Relaxed structures from a DFT study of Ge on Ga's site near the interface of amorphous Al2O3 on amorphous InGa3Zn2O8

They can include metastable forms and reference structures, such as a clean host or a free molecule. Learned potentials proposed many of the starting structures, and made any amorphous part.

A periodic cell (Al52Ga29GeIn10O158Zn20, net moment 1 μB), relaxed in r2SCAN:
270
Lattice="11 0 0 0 11 0 0 0 25.3497" pbc="T T T"
Ga 8.36 3.915 0.225
O 7.866 9.381 0.208
O 0.281 9.906 0.273
In 2.504 3.903 0.442
Zn 7.574 0.339 0.717
Zn 3.599 0.673 0.683
O 5.592 7.191 0.694
Ga 9.582 9.092 0.921
Ga 5.532 5.232 0.961
Ga 3.441 7.347 0.997
O 8.949 5.476 1.135
O 5.779 3.193 1.201
O 3.676 5.472 1.151
O 1.516 7.731 1.186
In 10.986 6.192 1.25
O 8.973 2.828 1.6
O 2.984 2.282 1.671
Zn 10.917 2.861 1.698
O 3.292 10.086 1.712
O 0.353 0.98 1.764
Zn 1.435 9.711 1.9
O 8.981 10.559 2.12
O 6.265 0.351 2.169
O 0.796 4.455 2.305
O 9.862 7.801 2.319
Ga 6.028 2.095 2.616
O 6.001 5.51 2.793
Zn 8.296 6.4 2.752
O 3.933 7.812 2.778
O 7.251 8 3.073
Ga 10.275 0.376 3.169
Zn 8.7 3.664 3.282
Ga 5.622 7.284 3.345
Ga 3.852 9.848 3.437
Ga 2.814 2.004 3.455
In 7.284 10.014 3.461
O 0.375 9.83 3.6
O 0.941 6.713 3.845
O 4.637 2.537 3.86
O 7.272 2.455 3.932
Zn 4.771 4.574 3.907
Ga 10.704 8.069 3.956
O 2.865 0.33 4.117
Ga 1.262 4.805 4.064
O 9.996 1.883 4.261
O 8.722 5.246 4.29
Zn 2.785 7.13 4.31
O 5.419 9.748 4.385
O 1.745 2.944 4.572
O 3.099 5.213 4.672
O 8.679 10.689 4.902
O 2.958 8.897 5.04
Zn 1.608 10.326 5.123
Ga 8.302 1.529 5.207
O 5.177 7.204 5.172
Ga 5.471 2.441 5.563
O 5.892 4.252 5.619
O 10.059 8.013 5.649
O 0.515 4.711 5.811
Zn 10.699 2.916 5.851
Ga 4.633 8.839 5.969
O 6.641 1.128 6.09
In 7.815 4.99 6.196
Zn 4.815 5.841 6.425
O 8.744 2.879 6.493
In 2.438 3.88 6.527
Zn 10.746 6.329 6.589
O 4.023 2.421 6.732
In 9.12 9.578 6.683
O 0.594 10.307 6.714
O 4.549 10.424 6.999
O 7.091 9.143 7.198
O 0.949 2.478 7.431
Ga 6.332 10.806 7.385
O 9.183 5.762 7.487
O 1.301 7.061 7.517
Zn 1.563 0.639 7.688
O 6.332 5.977 7.659
O 3.642 5.091 7.77
O 4.237 8.017 7.789
Ga 0.854 8.77 7.799
O 8.812 0.26 8.049
Ga 4.433 1.904 8.442
In 8.037 2.229 8.482
O 10.116 8.938 8.537
O 6.118 1.164 8.694
Zn 2.883 6.722 8.654
Ga 3.879 9.754 8.676
In 6.214 7.804 8.768
O 3.135 0.708 8.878
Ga 5.483 4.806 8.968
O 2.066 9.431 8.97
Ga 0.374 2.715 9.208
O 7.159 3.996 9.168
Zn 8.835 5.123 9.248
O 9.665 3.226 9.543
O 5.503 9.68 9.638
O 0.238 0.854 9.713
O 4.511 3.27 9.671
Ga 9.585 10.893 9.745
O 1.622 3.934 9.833
Ga 9.547 7.897 9.95
O 4.989 6.272 10.015
O 7.822 7.293 9.999
O 10.185 6.24 10.326
Zn 1.889 10.998 10.327
Zn 6.312 0.234 10.548
O 8.215 0.988 10.555
O 2.332 6.889 10.736
Ga 3.089 3.314 10.821
O 9.762 9.461 11.041
In 0.807 5.372 11.203
O 3.008 9.825 11.345
O 2.448 1.726 11.517
In 9.138 2.594 11.649
Zn 7.668 6.258 11.654
Ga 4.201 6.432 11.672
O 3.488 4.665 12.046
Ga 2.179 8.358 11.957
O 5.339 1.009 12.071
O 10.983 3.513 12.071
O 8.19 4.498 12.148
O 5.987 7.088 12.379
Zn 3.647 0.227 12.509
O 10.26 1.035 12.831
Ga 1.037 1.536 12.765
Ga 9.83 9.154 12.877
O 8.4 7.876 13.047
O 0.589 8.322 13.005
O 3.446 7.5 13.054
O 0.682 5.633 13.306
Ga 6.171 1.926 13.38
O 1.937 0.043 13.497
Ge 6.711 8.211 13.545
O 8.017 2.141 13.614
O 5.982 3.724 13.692
Al 0.146 4.048 13.826
Al 7.845 4.105 13.834
Zn 4.099 4.178 13.763
O 6.552 9.94 13.777
O 1.356 2.77 14.045
Al 0.709 7.054 14.283
O 9.704 10.021 14.484
Ga 9.456 0.954 14.589
O 9.542 4.03 14.603
O 7.509 5.623 14.792
Al 3.7 7.516 14.87
O 4.223 5.74 15.04
O 5.514 1.355 15.084
O 5.855 7.63 15.057
O 3.408 9.327 15.111
Al 2.035 10.488 15.136
O 2.077 6.812 15.316
O 10.345 7.281 15.336
Al 6.475 10.85 15.301
O 3.322 3.448 15.502
Al 5.898 5.773 15.641
Al 8.792 6.496 15.745
Al 1.503 2.507 15.816
O 8.056 0.39 15.888
O 10.567 1.905 15.894
O 0.845 4.29 15.892
Al 2.54 5.129 15.868
O 2.345 0.961 16.046
Al 9.999 8.995 15.985
O 0.727 9.658 16.042
O 8.312 8.222 16.122
Al 4.82 2.699 16.154
Al 9.868 3.575 16.386
O 5.865 4.12 16.487
O 5.788 9.795 16.505
Al 6.661 8.231 16.777
Al 4.118 9.381 16.755
O 9.034 5.184 16.938
O 8.164 2.867 16.963
O 4.108 7.652 16.973
O 6.722 6.394 17.179
Al 7.381 4.404 17.382
Al 8.039 1.203 17.475
O 2.668 5.302 17.61
O 4.403 1.949 17.654
O 2.969 10.213 17.666
O 1.637 2.579 17.767
Al 1.223 9.638 17.777
Al 2.772 1.043 17.919
Al 2.949 6.978 18.138
O 10.278 9.128 18.094
O 10.411 3.483 18.198
O 1.495 7.968 18.228
O 6.619 0.606 18.332
Al 1.282 4.345 18.344
O 9.455 0.821 18.464
Al 0.013 1.816 18.529
O 6.941 8.546 18.496
O 0.989 0.23 18.576
O 0.214 5.746 18.569
Al 9.561 5.073 18.956
Al 7.34 6.835 18.955
Al 10.849 7.447 18.955
O 7.6 4.797 19.091
O 9.089 6.88 19.08
Al 5.229 1.562 19.212
Al 9.556 10.263 19.343
Al 6.466 10.063 19.432
O 4.793 9.364 19.624
O 3.485 0.958 19.67
O 3.554 6.805 19.764
O 6.063 2.912 20.126
O 1.966 4.26 20.069
O 6.045 6.445 20.101
O 0.561 1.915 20.243
O 8.069 10.122 20.233
Al 1.083 0.17 20.476
Al 6.223 4.701 20.539
O 5.794 0.465 20.625
Al 4.99 7.845 20.626
O 2.191 9.755 20.58
O 9.882 4.714 20.674
O 0.281 7.505 20.673
Al 3.869 10.484 20.674
Al 3.031 5.505 20.818
O 10.543 10.332 20.767
Al 1.391 3.044 21.25
O 4.453 4.597 21.376
Al 6.662 1.815 21.491
Al 0.137 5.838 21.548
Al 1.818 8.168 21.535
O 6.35 8.637 21.545
O 1.896 6.264 21.928
O 3.684 8.22 21.875
Al 7.712 9.598 21.895
O 8.342 2.357 21.964
O 7.274 4.886 22.03
Al 8.959 4.221 22.143
O 1.101 0.422 22.269
O 2.77 2.46 22.253
O 0.5 3.996 22.4
O 4.001 10.941 22.479
Al 10.72 10.195 22.594
Al 4.21 3.405 22.669
O 9.192 9.069 22.718
O 7.191 0.127 22.84
O 5.705 2.472 22.841
O 9.86 6.045 22.766
O 0.91 8.845 23.033
Al 2.571 0.836 23.05
Al 6.652 5.774 23.445
O 5.08 6.397 23.38
Al 8.539 1.391 23.468
Al 4.287 7.914 23.479
Al 5.461 10.817 23.524
Al 9.323 7.484 23.553
O 10.032 0.491 23.872
O 9.321 3.761 23.935
O 7.649 7.127 24.031
Al 0.087 3.974 24.079
O 5.468 9.148 24.119
O 4.098 3.502 24.427
O 2.96 8.022 24.629
O 2.154 0.56 24.701
Al 5.753 2.607 24.771
O 6.689 4.59 24.824
Al 1.133 8.399 24.782
O 5.163 0.877 24.894
O 7.577 1.928 24.865
O 0.967 5.179 24.994
O 10.345 7.712 24.985
O 0.557 2.602 25.088
Al 6.651 8.209 25.067
Al 0.448 0.759 25.242

A periodic cell (Al52Ga29GeIn10O158Zn20, net moment 1 μB), relaxed in r2SCAN:
270
Lattice="11 0 0 0 11 0 0 0 25.3497" pbc="T T T"
Ga 8.358 3.907 0.22
O 7.861 9.377 0.212
O 0.282 9.903 0.271
In 2.502 3.9 0.434
Zn 7.565 0.336 0.711
Zn 3.599 0.676 0.683
O 5.592 7.186 0.699
Ga 9.58 9.091 0.92
Ga 5.531 5.229 0.96
Ga 3.436 7.34 0.999
O 8.942 5.47 1.134
O 5.772 3.192 1.198
O 3.674 5.466 1.153
O 1.512 7.726 1.191
In 10.979 6.189 1.25
O 8.973 2.824 1.598
O 2.98 2.285 1.672
Zn 10.917 2.862 1.692
O 3.289 10.091 1.716
O 0.353 0.98 1.759
Zn 1.434 9.709 1.898
O 8.979 10.558 2.119
O 6.261 0.352 2.169
O 0.786 4.458 2.311
O 9.858 7.8 2.322
Ga 6.025 2.096 2.614
Zn 8.292 6.404 2.746
O 5.999 5.507 2.793
O 3.93 7.813 2.778
O 7.246 8 3.076
Ga 10.275 0.377 3.161
Zn 8.696 3.671 3.272
Ga 5.618 7.281 3.341
Ga 3.849 9.854 3.44
Ga 2.809 2.007 3.455
In 7.28 10.015 3.457
O 0.373 9.832 3.599
O 4.634 2.538 3.86
O 7.271 2.46 3.926
Zn 4.763 4.575 3.902
O 0.938 6.716 3.855
Ga 10.701 8.072 3.957
O 2.861 0.335 4.122
Ga 1.258 4.808 4.068
O 9.998 1.879 4.26
O 8.723 5.25 4.285
Zn 2.783 7.132 4.308
O 5.415 9.757 4.39
O 1.741 2.947 4.576
O 3.096 5.214 4.673
O 8.668 10.691 4.901
O 2.953 8.899 5.039
Zn 1.603 10.329 5.123
Ga 8.301 1.534 5.198
O 5.173 7.209 5.17
Ga 5.468 2.447 5.562
O 5.891 4.256 5.616
O 10.059 8.019 5.652
Zn 10.702 2.913 5.848
O 0.514 4.713 5.816
Ga 4.627 8.842 5.968
O 6.641 1.14 6.092
In 7.816 4.995 6.188
Zn 4.817 5.842 6.42
O 8.744 2.887 6.482
In 2.436 3.881 6.531
Zn 10.746 6.333 6.589
O 4.024 2.425 6.736
In 9.118 9.585 6.679
O 0.594 10.31 6.718
O 4.543 10.429 7.001
O 7.091 9.15 7.204
O 0.947 2.478 7.432
Ga 6.327 10.812 7.375
O 9.177 5.772 7.482
O 1.29 7.066 7.535
Zn 1.562 0.642 7.697
O 6.332 5.981 7.658
O 3.644 5.095 7.767
O 4.234 8.023 7.786
Ga 0.852 8.778 7.808
O 8.821 0.271 8.036
Ga 4.434 1.907 8.446
In 8.032 2.23 8.462
O 10.11 8.959 8.548
Zn 2.889 6.728 8.646
O 6.118 1.159 8.694
Ga 3.877 9.759 8.678
In 6.211 7.807 8.769
O 3.135 0.716 8.89
Ga 5.482 4.809 8.964
O 2.064 9.442 8.977
Ga 0.37 2.72 9.21
O 7.156 3.994 9.166
Zn 8.832 5.122 9.239
O 9.655 3.222 9.524
O 5.492 9.673 9.649
O 0.239 0.859 9.714
O 4.515 3.274 9.674
Ga 9.592 10.883 9.729
O 1.631 3.94 9.815
O 4.984 6.276 10.011
O 7.819 7.297 10.003
Ga 9.542 7.902 9.953
Zn 1.886 0.01 10.339
O 10.182 6.243 10.317
Zn 6.31 0.226 10.547
O 8.215 0.967 10.547
O 2.337 6.908 10.732
Ga 3.091 3.324 10.82
O 9.77 9.461 11.048
In 0.826 5.398 11.167
O 2.998 9.839 11.362
O 2.449 1.748 11.542
In 9.115 2.577 11.627
Zn 7.679 6.258 11.658
Ga 4.211 6.439 11.674
O 10.976 3.507 11.991
O 3.48 4.678 12.045
Ga 2.182 8.364 11.968
O 5.34 1.01 12.068
O 8.21 4.498 12.155
O 5.991 7.083 12.378
Zn 3.649 0.237 12.519
O 10.265 1.069 12.848
Ga 1.047 1.557 12.795
Ga 9.831 9.147 12.881
O 8.401 7.871 13.047
O 0.593 8.32 13.015
O 3.45 7.5 13.056
O 0.641 5.631 13.285
Ga 6.167 1.931 13.378
O 1.939 0.069 13.514
Ge 6.712 8.209 13.545
O 8.013 2.147 13.614
O 5.981 3.732 13.678
Al 0.068 4.042 13.701
Al 7.842 4.103 13.837
Zn 4.098 4.19 13.762
O 6.553 9.939 13.772
O 1.293 2.834 14.074
Al 0.698 7.04 14.283
O 9.707 10.023 14.482
Ga 9.456 0.955 14.599
O 9.554 4.031 14.607
O 7.513 5.621 14.791
Al 3.694 7.51 14.876
O 4.229 5.74 15.046
O 5.511 1.356 15.08
O 5.858 7.629 15.055
O 3.397 9.324 15.107
Al 2.029 10.493 15.148
O 2.072 6.782 15.303
O 10.341 7.277 15.34
Al 6.475 10.851 15.296
O 3.319 3.446 15.493
Al 5.903 5.771 15.642
Al 1.473 2.51 15.844
Al 8.787 6.496 15.757
O 8.056 0.387 15.886
O 10.563 1.9 15.906
Al 2.557 5.12 15.894
O 2.337 0.97 16.046
Al 9.998 8.994 15.989
O 0.723 9.659 16.048
O 0.871 4.278 16.098
O 8.31 8.226 16.12
Al 4.814 2.696 16.155
Al 9.882 3.575 16.402
O 5.866 4.115 16.482
O 5.784 9.798 16.498
Al 4.114 9.386 16.748
Al 6.657 8.233 16.775
O 9.03 5.176 16.938
O 8.163 2.858 16.957
O 4.105 7.659 16.965
O 6.724 6.395 17.175
Al 7.381 4.39 17.383
Al 8.041 1.198 17.478
O 2.715 5.31 17.629
O 4.4 1.946 17.654
O 2.962 10.214 17.659
O 1.631 2.542 17.805
Al 1.218 9.632 17.784
Al 2.768 1.04 17.93
Al 2.96 6.986 18.147
O 10.274 9.117 18.093
O 10.387 3.466 18.222
O 1.497 7.963 18.228
O 6.616 0.601 18.33
Al 1.263 4.348 18.258
O 9.45 0.809 18.471
O 6.936 8.546 18.493
O 0.976 0.211 18.596
Al 0.009 1.809 18.557
O 0.202 5.745 18.553
Al 9.56 5.065 18.962
Al 7.337 6.833 18.953
Al 10.846 7.437 18.953
O 7.592 4.792 19.09
O 9.083 6.874 19.084
Al 5.228 1.555 19.212
Al 9.555 10.251 19.347
Al 6.465 10.062 19.432
O 4.795 9.359 19.63
O 3.49 0.947 19.672
O 3.555 6.817 19.776
O 1.945 4.264 20.039
O 6.06 2.909 20.123
O 6.043 6.444 20.1
O 8.066 10.107 20.235
O 0.548 1.897 20.269
Al 1.073 0.154 20.49
Al 6.217 4.699 20.534
O 5.802 0.462 20.626
Al 4.989 7.841 20.636
O 2.188 9.745 20.582
O 9.876 4.712 20.68
O 0.281 7.495 20.671
Al 3.864 10.473 20.679
Al 3.019 5.494 20.795
O 10.535 10.316 20.778
Al 1.39 3.054 21.23
O 4.444 4.593 21.365
Al 6.659 1.816 21.489
Al 0.139 5.829 21.548
Al 1.819 8.155 21.535
O 6.346 8.627 21.561
O 1.901 6.257 21.923
O 3.683 8.226 21.883
Al 7.709 9.591 21.899
O 8.338 2.353 21.965
O 7.268 4.883 22.029
Al 8.952 4.218 22.142
O 2.763 2.456 22.241
O 1.1 0.395 22.283
O 0.509 4 22.396
O 4.001 10.942 22.481
Al 10.716 10.179 22.603
Al 4.202 3.402 22.66
O 9.187 9.061 22.727
O 7.191 0.119 22.847
O 5.699 2.472 22.837
O 9.864 6.039 22.772
Al 2.568 0.836 23.049
O 0.903 8.824 23.036
Al 6.647 5.771 23.443
O 5.075 6.393 23.385
Al 8.536 1.385 23.467
Al 4.284 7.911 23.484
Al 5.459 10.812 23.526
Al 9.321 7.476 23.557
O 10.028 0.486 23.877
O 9.32 3.758 23.932
O 7.646 7.119 24.035
Al 0.087 3.977 24.072
O 5.463 9.145 24.127
O 4.091 3.497 24.419
O 2.958 8.017 24.635
O 2.157 0.566 24.703
Al 5.75 2.608 24.765
O 6.685 4.584 24.821
Al 1.13 8.39 24.785
O 5.165 0.875 24.895
O 7.575 1.929 24.864
O 0.964 5.179 24.995
O 10.339 7.708 24.992
O 0.556 2.604 25.084
Al 6.648 8.203 25.068
Al 0.447 0.759 25.236

A periodic cell (Al52Ga29GeIn10O158Zn20, charge +1), relaxed in r2SCAN:
270
Lattice="11 0 0 0 11 0 0 0 25.3497" pbc="T T T"
Ga 8.353 3.9 0.236
O 7.855 9.374 0.234
O 0.273 9.904 0.291
In 2.505 3.9 0.44
Zn 7.544 0.325 0.715
Zn 3.593 0.676 0.685
O 5.599 7.194 0.739
Ga 9.575 9.089 0.934
Ga 5.532 5.231 0.968
Ga 3.43 7.339 1.008
O 5.778 3.188 1.215
O 3.674 5.466 1.169
O 8.938 5.462 1.163
In 10.971 6.188 1.25
O 1.506 7.724 1.204
O 8.965 2.82 1.624
O 2.978 2.287 1.683
Zn 10.912 2.87 1.698
O 3.284 10.102 1.736
O 0.353 0.989 1.769
Zn 1.434 9.7 1.906
O 8.973 10.552 2.146
O 6.259 0.347 2.19
O 0.772 4.464 2.333
O 9.857 7.794 2.338
Ga 6.024 2.091 2.626
O 5.998 5.501 2.808
Zn 8.293 6.401 2.769
O 3.921 7.818 2.79
O 7.25 7.99 3.126
Ga 10.281 0.379 3.159
Zn 8.669 3.679 3.282
Ga 5.612 7.279 3.336
Ga 2.806 2.004 3.463
Ga 3.847 9.86 3.455
In 7.278 10.008 3.472
O 0.369 9.831 3.609
O 4.632 2.538 3.872
Zn 4.759 4.571 3.907
O 0.938 6.717 3.894
O 7.261 2.449 3.958
Ga 10.701 8.072 3.969
O 2.861 0.339 4.145
Ga 1.253 4.811 4.082
O 9.999 1.848 4.292
O 8.716 5.24 4.315
Zn 2.788 7.131 4.323
O 5.411 9.764 4.41
O 1.738 2.942 4.589
O 3.096 5.205 4.691
O 8.639 10.675 4.945
O 2.943 8.902 5.056
Zn 1.593 10.331 5.126
Ga 8.304 1.522 5.22
O 5.151 7.21 5.172
Ga 5.481 2.447 5.563
O 5.892 4.257 5.632
O 10.062 8.02 5.668
O 0.518 4.701 5.837
Zn 10.708 2.905 5.853
Ga 4.615 8.841 5.976
O 6.648 1.151 6.136
In 7.809 4.983 6.216
Zn 4.807 5.844 6.423
O 8.756 2.87 6.508
In 2.443 3.869 6.528
Zn 10.743 6.325 6.595
O 4.036 2.426 6.741
In 9.114 9.574 6.701
O 0.582 10.31 6.718
O 4.54 10.422 7.015
O 7.093 9.149 7.237
O 0.957 2.465 7.447
Ga 6.318 10.804 7.392
O 9.177 5.763 7.495
O 1.299 7.057 7.526
Zn 1.557 0.62 7.712
O 6.318 5.989 7.663
O 3.639 5.087 7.772
O 4.225 8.019 7.807
Ga 0.85 8.765 7.79
O 8.832 0.259 8.071
Ga 4.437 1.903 8.449
In 8.035 2.215 8.483
O 10.115 8.923 8.534
O 6.116 1.153 8.714
Zn 2.877 6.714 8.665
Ga 3.871 9.753 8.693
In 6.199 7.803 8.785
O 3.136 0.716 8.887
Ga 5.47 4.806 8.96
O 2.048 9.461 8.956
O 7.149 3.988 9.122
Ga 0.37 2.716 9.216
Zn 8.827 5.117 9.254
O 9.659 3.22 9.547
O 0.236 0.858 9.727
O 4.507 3.273 9.673
O 5.493 9.675 9.658
O 1.615 3.934 9.839
Ga 9.585 10.902 9.768
Ga 9.54 7.891 9.943
O 4.977 6.266 10.018
O 7.818 7.284 9.997
Zn 1.894 0.013 10.341
O 10.182 6.237 10.323
Zn 6.303 0.232 10.562
O 8.212 0.99 10.563
O 2.317 6.884 10.732
Ga 3.085 3.314 10.825
O 9.753 9.459 11.033
In 0.797 5.368 11.215
O 3.003 9.816 11.336
O 2.445 1.723 11.513
In 9.144 2.594 11.665
Zn 7.673 6.269 11.671
Ga 4.204 6.426 11.682
O 3.484 4.662 12.047
Ga 2.175 8.351 11.957
O 5.329 1.005 12.074
O 10.983 3.515 12.081
O 8.184 4.498 12.131
O 5.983 7.092 12.373
Zn 3.646 0.209 12.52
O 10.261 1.026 12.819
Ga 1.037 1.532 12.769
Ga 9.825 9.155 12.875
O 3.443 7.498 13.049
O 8.391 7.883 13.029
O 0.578 8.319 12.989
O 0.675 5.637 13.302
Ga 6.166 1.925 13.382
O 1.935 0.032 13.491
Ge 6.704 8.213 13.547
O 8.013 2.136 13.595
O 5.979 3.725 13.671
Al 7.839 4.112 13.824
Zn 4.094 4.175 13.77
O 6.547 9.943 13.771
Al 0.158 4.052 13.857
O 1.371 2.764 14.036
Al 0.7 7.058 14.282
O 9.699 10.021 14.478
Ga 9.452 0.951 14.587
O 9.53 4.023 14.593
O 7.502 5.633 14.776
Al 3.696 7.518 14.873
O 4.218 5.742 15.034
O 5.509 1.357 15.08
O 5.846 7.633 15.051
O 3.407 9.329 15.105
Al 2.032 10.488 15.139
O 2.071 6.816 15.308
O 10.333 7.285 15.328
Al 6.47 10.849 15.301
O 3.32 3.45 15.504
Al 5.894 5.775 15.638
Al 8.781 6.499 15.748
Al 1.504 2.509 15.813
O 0.837 4.295 15.843
O 8.052 0.392 15.883
O 10.562 1.907 15.877
Al 2.532 5.133 15.865
O 2.343 0.962 16.042
Al 9.993 8.997 15.99
O 0.722 9.658 16.038
O 8.303 8.228 16.114
Al 4.815 2.699 16.159
Al 9.85 3.568 16.383
O 5.864 4.121 16.476
O 5.782 9.795 16.503
Al 6.657 8.234 16.78
Al 4.113 9.38 16.754
O 9.025 5.18 16.93
O 8.155 2.862 16.962
O 4.098 7.65 16.967
O 6.72 6.396 17.172
Al 7.375 4.401 17.384
Al 8.034 1.2 17.477
O 2.652 5.301 17.606
O 4.398 1.95 17.657
O 2.962 10.213 17.663
O 1.631 2.586 17.759
Al 1.216 9.638 17.776
Al 2.767 1.043 17.922
Al 2.942 6.977 18.14
O 10.272 9.13 18.089
O 10.405 3.482 18.192
O 1.488 7.968 18.227
O 6.613 0.606 18.334
Al 1.284 4.343 18.366
O 9.451 0.818 18.464
Al 0.007 1.816 18.534
O 6.935 8.546 18.498
O 0.987 0.232 18.576
O 0.211 5.741 18.578
Al 9.556 5.07 18.96
Al 7.336 6.834 18.957
Al 10.845 7.444 18.957
O 7.594 4.798 19.091
O 9.085 6.878 19.074
Al 5.224 1.564 19.217
Al 9.549 10.26 19.346
Al 6.462 10.066 19.433
O 4.792 9.364 19.633
O 3.481 0.959 19.672
O 3.549 6.801 19.765
O 6.056 2.916 20.134
O 1.971 4.254 20.08
O 6.042 6.447 20.105
O 0.56 1.917 20.244
O 8.062 10.115 20.238
Al 1.079 0.168 20.479
Al 6.219 4.704 20.548
O 5.791 0.468 20.631
Al 4.986 7.846 20.632
O 2.19 9.755 20.59
O 9.873 4.715 20.68
O 0.274 7.508 20.676
Al 3.867 10.488 20.679
Al 3.028 5.508 20.829
O 10.539 10.331 20.769
Al 1.388 3.04 21.261
O 4.452 4.606 21.395
Al 6.657 1.819 21.497
Al 1.812 8.166 21.54
Al 0.128 5.84 21.551
O 6.34 8.631 21.567
O 1.886 6.262 21.934
O 3.678 8.204 21.884
Al 7.705 9.593 21.901
O 8.338 2.356 21.977
O 7.269 4.887 22.041
Al 8.956 4.22 22.152
O 1.094 0.422 22.274
O 2.767 2.458 22.265
O 0.49 3.991 22.407
O 3.997 10.937 22.489
Al 10.714 10.192 22.597
Al 4.208 3.403 22.678
O 9.187 9.068 22.727
O 9.858 6.044 22.776
O 7.188 0.12 22.854
O 5.701 2.469 22.852
O 0.904 8.843 23.044
Al 2.566 0.831 23.055
O 5.076 6.395 23.432
Al 8.532 1.381 23.475
Al 6.649 5.771 23.457
Al 4.279 7.912 23.491
Al 5.457 10.81 23.533
Al 9.318 7.483 23.56
O 10.029 0.488 23.884
O 9.315 3.767 23.951
O 7.646 7.122 24.048
Al 0.082 3.975 24.085
O 5.458 9.144 24.139
O 4.097 3.496 24.439
O 2.953 8.022 24.647
O 2.149 0.557 24.709
Al 5.752 2.603 24.779
O 6.686 4.585 24.839
Al 1.125 8.398 24.791
O 5.169 0.869 24.911
O 7.578 1.926 24.879
O 0.964 5.176 25.008
O 10.335 7.71 25
O 0.554 2.604 25.098
Al 6.642 8.2 25.078
Al 0.441 0.759 25.244
